Computed values

compound & space group & measured & functional & resistivity at 300 K [μΩ cm] \\
\hline
Ru2GaAl2 & I4/mmm & - & r²SCAN & 10.2 \\
Ca & P63/mmc & Ca (Fm-3m): resistivity = 3.42 μΩ cm (298 K) & r²SCAN & 9.6 \\